First-principles data

compound  symmetry  case  functional  remark  result  experiment
hexagonal TaWN2  P-6m2, no. 187  -  PBE  -  atomic volume 11 Å^3/atom  -
monoclinic CuGaW2O8  P2, no. 3  -  HSE06  -  theoretical minimum vertical band gap 1.368 eV  -
trigonal RuIrCo  P3m1, no. 156  -2.25% biaxial strain in the (0001) plane  PBEsol  -  near-Fermi-level density of states (DOS, window half-width ≈ 0.4 eV) 1.162 states/eV per atom; largest local spin magnetic moment μ_spin 1.224 Bohr magnetons; ΔE vs. the undeformed cell 33.27 meV atom⁻¹; average in-plane stress (tensile positive) -19.46 GPa  -
VSSe  -  sheet, -1% biaxial strain in its plane  r2SCAN  doubtful  ionisation energy 6.2 eV  -
monoclinic Sc5InN6  C2/m, no. 12  +1.6% biaxial strain in the (001) plane  PBE  -  cell length a 16.95 Å; cell parameter along the b axis 3.276 Å; cell length c 5.541 Å; crystallographic density Dx 4.868 g/cc; average nearest-neighbour interatomic distance 2.240 Å; smallest first-neighbour distance of indium 2.308 Å  -
trigonal Sc2GeSb2S7  P-3m1, no. 164  -  rev-vdW-DF2  -  crystallographic density Dx 3.901 g/cc; average nearest-neighbour interatomic distance 2.634 Å; cell length a 3.807 Å; cell length c 21.38 Å; mean first-shell distance at the S site 2.700 Å  -
H2PbFe2As2O10  C2/m  -  revPBE  -  largest local spin magnetic moment μ_spin 3.788 Bohr magnetons  -
fcc Fe  Fm-3m  -  PET-OMat-S (machine-learned potential)  not the ground state  Hill-averaged shear modulus GH 99.36 GPa; VRH Young's modulus 227.0 GPa; elastic constant C11 165.3 GPa; elastic constant C12 76.02 GPa; elastic constant C44 168.4 GPa; Poisson's ratio (Hill) 0.142  Young's modulus 120 GPa (austenite (fcc), 1185 K, dynamic technique), C11 154 GPa (γ (fcc), single crystal, 1428 K, adiabatic, approximate), C12 122 GPa (fcc, 1428 K), C44 77 GPa (γ (fcc), single crystal, 1428 K, adiabatic, approximate); Fe (Im-3m): shear modulus 81.6 GPa (293 K); Fe (α): Poisson's ratio 0.29 (298 K, isotropic solid)
trigonal ordered Cd0.5Zn0.5Te  P3m1, no. 156  -  PET-OMAD-S (machine-learned potential)  -  atomic volume 31 Å^3/atom  -
Cr2MoO9  Cmmm  -  CHGNet 0.3.0 (machine-learned potential)  without LO-TO splitting  highest-frequency Γ mode without LO–TO splitting 625 1/cm  -
Y3Mn8C6  Fmmm  -  PBE  -  largest local spin magnetic moment μ_spin 1.640 Bohr magnetons  -
rhombohedral ordered CaZr0.5Hf0.5O3  R3m, no. 160  -  WC  -  CBM effective mass 0.48 m_e  -
Sc2InN3  I4/mmm  -2.25% uniaxial strain along [001]  PBEsol  without LO-TO splitting  highest-frequency Γ mode without LO–TO splitting 607 1/cm  -
ScIn2Sb2As  P-6m2  -  r2SCAN+D3(BJ)  -  crystallographic density Dx 4.854 g/cc; average nearest-neighbour interatomic distance 2.712 Å; cell length a 4.615 Å; cell length c 11.00 Å; average distance from the Sb site to its 4 nearest neighbors 2.963 Å  -
cubic Laves phase Mg2La  -  -  PBE  -  bulk modulus K 36 GPa  -
rhombohedral ordered Sn0.2Si0.8C  R3m, no. 160  -1.6% uniaxial strain along [0001]  PBE  -  average transverse strain 0.186 %  -
Cd3STe2  Cm  at 0.5 GPa  Stillinger-Weber (force field)  -  atomic volume 30 Å^3/atom  -
cubic ZrOSe  P213, no. 198  -  SevenNet-l3i5 (machine-learned potential)  -  atomic volume 17 Å^3/atom  -
hexagonal trisodium antimonide  P63/mmc, no. 194  +1.6% biaxial strain in the (0001) plane, other dimensions held  PBE  without LO-TO splitting  highest-frequency Γ mode without LO–TO splitting 198 1/cm  -
monoclinic ordered PtGe0.25Si0.75  Pm, no. 6  -  PBE  -  smallest first-neighbour distance of platinum 2.419 Å; longest Pt–neighbour distance in the first coordination sphere 3.036 Å  -
orthorhombic TiVCo2Si2  Pmn21, no. 31  -  LDA  -  near-Fermi-level density of states (DOS, window half-width ≈ 0.4 eV) 0.824 states/eV per atom  -
BaSnTi2O6  Amm2  -  PBEsol  -  bulk modulus K 77 GPa  -
monoclinic ordered W0.25Mo0.75O3  Pm, no. 6  -2.4% biaxial strain in the (001) plane  rVV10  -  strain component in the direction normal to (001) 4.149 %  -
monoclinic CoAsP  P21, no. 4  -  PBE  -  atomic volume 14 Å^3/atom  -